{"formula": "rhombohedral gold silver chloride AuAgCl6", "sg": "R-3", "xc": "BEEF-vdW", "softest optical mode frequency at q = 0 (negative if unstable) [cm^-1]": 63.96}
{"formula": "TiMoGe4", "sg": "C2/m", "xc": "r2SCAN meta-GGA", "volumetric mass density [g/cm³]": 7.769, "nearest-neighbor distance averaged over all atoms [Å]": 2.706, "a-axis length [Å]": 8.993, "cell parameter along the b axis [Å]": 3.309, "unit-cell edge length c [Å]": 6.721, "conventional-cell β [deg]": 111.8}